cubic La<sub>3</sub>Cu<sub>3</sub>Bi<sub>2</sub>Sb<sub>2</sub> in I2<sub>1</sub>3 / r²SCAN / average volume per atom: 24.9 Å^3/atom
monoclinic Cd<sub>2</sub>ZnI<sub>6</sub> in P2<sub>1</sub>/c / r²SCAN / average volume per atom: 38.8 Å^3/atom
orthorhombic BaSnSeS<sub>2</sub> in Pnma / HSE06+D3 / average volume per atom: 24.3 Å^3/atom
Sr2B6O11 in P2/c / r2SCAN+rVV10 / average volume per atom: 13.7 Å^3/atom
YMg5Al9C10 in Cm / r2SCANh / average volume per atom: 11.8 Å^3/atom
rhombohedral Ca<sub>2</sub>HfSnN<sub>4</sub> in R-3m / r2SCAN+rVV10 / average volume per atom: 12.9 Å^3/atom
monoclinic K<sub>2</sub>MnV<sub>2</sub>O<sub>7</sub> in C2/c / r2SCAN+rVV10 / average volume per atom: 14.2 Å^3/atom
SiSeS in P3221 / r²SCAN / average volume per atom: 40.0 Å^3/atom
orthorhombic TiTaB<sub>2</sub> in Pmc2<sub>1</sub> / r²SCAN / average volume per atom: 10.9 Å^3/atom
cubic Ni<sub>6</sub>VO<sub>8</sub> in Fm-3m / r2SCAN+U / average volume per atom: 9.7 Å^3/atom
hexagonal Sm<sub>4</sub>Ni<sub>10</sub>As<sub>7</sub> in P-6 / r2SCAN+rVV10 / average volume per atom: 15.4 Å^3/atom
rhombohedral MgSi<sub>8</sub>C<sub>8</sub> in R-3m / HSE06 / average volume per atom: 10.6 Å^3/atom